With PBE, we obtain for NiAs-type TiAs (P63/mmc) a volume per atom of 17.8 Å^3/atom.
With PET-OMat-S (machine-learned potential), we obtain for In3Ga3WO12 (R3, rhombohedral) (-2% isotropic strain within the (0001) plane) a volume per atom of 11.6 Å^3/atom.
With PW91, we obtain for ZrTaN2 (P-6m2, hexagonal) ([11-20] axis strained uniaxially by -2.25%) a density of states N(E) averaged over approximately E_F ± 0.2 eV of 0.347 states/eV per atom and an average band velocity magnitude at E_F of 4.501 10⁵ m/s.
With r²SCAN, we obtain for Pb2CdS2Se (P3m1, trigonal) a calculated minimum direct energy gap of 0.920 eV.